Q: What does HSE06 on r2SCAN geometries give for an O atom (bonded to 3 In; 3.47 Å from the defect) at an O vacancy (charge +2; the missing O was bonded to 2 In and 1 Ga; nearest metals Ga at 1.7 Å, In at 2.5 Å, In at 2.7 Å, Zn at 3.1 Å and In at 3.4 Å) in InGaZnO4 in a low-density amorphous state at 4.75 g/cm³ (remark: such values missed their lab check; a learned potential made the glass)?
A: The nuclear quadrupole coupling constant C_Q of ¹⁷O is 4.36 MHz.